Calculated properties

Task: estimate the r²SCAN result for In5 Ru1 Y3 (space group P-62m, #189).
Answer: Im ε_inter at ħω = 3 eV 17 and Im ε_inter at ħω = 5 eV 8.6